Formula & Symmetry & System & Theory & Remark & Result \\
\hline
TeAsI & C2/m & Se substituting for As, 1 in 12 & LDA & doubtful: it includes the strain energy of another functional's geometry & substitutional energy 0.76 eV \\
Co2FeNi6 & P-1 & - & r2SCAN & - & density of electronic states g(E) within roughly 0.4 eV on either side of the Fermi level 0.859 states/eV per atom; spin polarization P close to the Fermi level -68.16 %; highest spin moment of any atom 3.034 μB \\
LuTaO$_{4}$ & P2/c, #13 & iridium atom occupying a lutetium lattice site (Ir$_{\mathrm{Lu}}$), site fraction 1/4 & rev-vdW-DF2 & doubtful: it includes the strain energy of another functional's geometry & substitutional energy 9.04 eV \\
AuAg2Sn & I-4m2 & - & LDA & doubtful: it includes the strain energy of another functional's geometry & ΔH$_{f}$ -0.04 eV per atom \\
Ti3Pt2PdZn2Al & Amm2 & (010) surface, 12.8 Å film & HSE06 & - & work function φ 4.51 eV \\
Ga$_{7}$P$_{3}$As$_{4}$ & R3m, #160 & neutral gallium monovacancy (V$_{\mathrm{Ga}}$) (site 5 of 7), 42-atom simulation cell & r2SCAN & - & average outward breathing displacement of the defect's nearest neighbours -0.031 Å; maximum atomic displacement in the host lattice 0.142 Å \\
LaYNi$_{2}$Ge$_{4}$ & Amm2, #38 & (1 1 0)-oriented surface, film thickness 7.4 Å & MS-B86bl & - & density of electronic states g(E) within roughly 0.2 eV on either side of the Fermi level 0.573 states/eV per atom \\
Sc$_{4}$HfAl$_{2}$ & R$\bar{3}$m, #166 & (10$\bar{1}$1)-oriented surface, film thickness 12.3 Å & HSE06 & - & computed band gap 0.00 eV \\
SrMgAu$_{2}$Ge$_{2}$ & C2/m, #12 & - & HSE03 & doubtful & density of electronic states g(E) within roughly 0.4 eV on either side of the Fermi level 0.344 states/eV per atom \\
Nb$_{5}$Se$_{2}$ & I4/mmm, #139 & - & r2SCAN & - & computed band gap 0.00 eV \\
Nb$_{3}$Au$_{2}$ & I4/mmm, #139 & molybdenum atom occupying a gold lattice site (Mo$_{\mathrm{Au}}$), site fraction 1/10 & OFR2 & doubtful: it includes the strain energy of another functional's geometry & substitutional energy 1.42 eV \\
TiNbMnRu & F$\bar{4}$3m, #216 & (1 1 0)-oriented surface, film thickness 8.6 Å & LDA & - & density of electronic states g(E) within roughly 0.2 eV on either side of the Fermi level 0.933 states/eV per atom \\
FrInO$_{2}$ & I$\bar{4}$2d, #122 & (1 1 0)-oriented surface, film thickness 6.7 Å & HSE06 & - & computed minimum direct band gap 2.683 eV \\
LaZnPS & R$\bar{3}$m, #166 & neutral zinc monovacancy (V$_{\mathrm{Zn}}$), 32-atom simulation cell & LC-ωPBE & doubtful & computed largest energy gap near the Fermi level 3.678 eV; net spin magnetization integrated over the cell 2 μB; highest spin moment of any atom 0.359 μB \\
ZrTaIr2 & P4/mmm & neutral Ir vacancy, 32-atom cell & r2SCAN+SOC & - & density of electronic states g(E) within roughly 0.4 eV on either side of the Fermi level 0.672 states/eV per atom \\
NbWO$_{4}$ & I4$_{1}$md, #109 & (1 1 0)-oriented surface, film thickness 9.8 Å & HISS & doubtful & computed minimum direct band gap 0.601 eV \\
ErFe2Si2 & I4/mmm & (100) surface, 5.8 Å film & MACE-MPA-0 (machine-learned potential) & - & surface energy σ 2.10 J/m² \\
Ag$_{2}$Sn & - & slab cut parallel to the (100) plane, thickness ~7 Å, Zr replacing the outermost Sn atoms & PBEsol & - & computed band gap 0.00 eV \\
PdAu$_{2}$Ag$_{5}$ & Pbam, #55 & neutral gold antisite on the palladium site (Au$_{\mathrm{Pd}}$), 32-atom simulation cell & WC & - & density of electronic states g(E) within roughly 0.4 eV on either side of the Fermi level 0.291 states/eV per atom \\
CoPd$_{5}$As & P4/mmm, #123 & neutral arsenic monovacancy (V$_{\mathrm{As}}$), 28-atom simulation cell & r2SCAN & - & density of electronic states g(E) within roughly 0.4 eV on either side of the Fermi level 0.585 states/eV per atom; net spin magnetization integrated over the cell 0.000 μB; highest spin moment of any atom 2.447 μB \\
Pt$_{2}$CoNi$_{4}$Al$_{7}$ & Pm, #6 & - & TPSS & doubtful: it includes the strain energy of another functional's geometry & excess enthalpy over a mechanical mixture of P2/m Pt$_{2}$Ni$_{5}$Al$_{7}$ and P2/m Pt$_{2}$Co$_{5}$Al$_{7}$ 5.130 meV/atom \\
Sc$_{7}$InN$_{8}$ & Pmmm, #47 & neutral nitrogen monovacancy (V$_{\mathrm{N}}$) (site 5 of 5), 32-atom simulation cell & r2SCAN & - & average outward breathing displacement of the defect's nearest neighbours 0.060 Å; maximum atomic displacement in the host lattice 0.126 Å \\
YZrMo$_{4}$ & F$\bar{4}$3m, #216 & neutral yttrium antisite on the zirconium site (Y$_{\mathrm{Zr}}$), supercell size: 24 atoms, reference: pure elements & r2SCAN+D3(BJ)-ATM & - & formation energy 0.83 eV \\
SnGe$_{3}$Te$_{4}$ & Pm, #6 & copper atom occupying a germanium lattice site (Cu$_{\mathrm{Ge}}$) (site 2 of 3), site fraction 1/12 & vdW-DF2 & doubtful: it includes the strain energy of another functional's geometry & substitutional energy 0.56 eV \\